diffusion of the interstitial H along the coincidence interface of Si-terminated CoSi2(111) with N-terminated wurtzite AlN(000-1), 9:13 supercell match, relative rotation 13.9°, with the strain (0.7% and 0.7%) applied to AlN by DFT (r2SCAN) (remark: this method missed its lab check; an idealized interface) → E_segr vs the same defect in bulk CoSi2 (<0 = bound) -1.02 eV